DFT results

## wurtzite aluminium nitride [P6₃mc], gallium–nitrogen defect pair (Ga_Al–Nᵢ), charge state +1, S = 1, approximately Cs symmetry
DD-PBE0 on HSE06 geometries results
combined contribution of all aluminum atoms to the net spin magnetisation: 0.12 electrons
combined contribution of all gallium atoms to the net spin magnetisation: 0.03 electrons
combined contribution of all nitrogen atoms to the net spin magnetisation: 1.85 electrons

## theta-aluminum(III) oxide [C2/m], fluorine–hydrogen defect pair (F_O–Hᵢ), S = 1/2 center of charge +1 and roughly C1 symmetry, on the O site coordinated by 3 Al at 1.83 Å on average
r2SCAN on HSE06 geometries results
remark: this charge is never the stable one
combined contribution of all aluminum atoms to the net spin magnetisation: 0.08 electrons
combined contribution of all fluorine atoms to the net spin magnetisation: 0.03 electrons
combined contribution of all hydrogen atoms to the net spin magnetisation: 0.50 electrons
combined contribution of all oxygen atoms to the net spin magnetisation: 0.39 electrons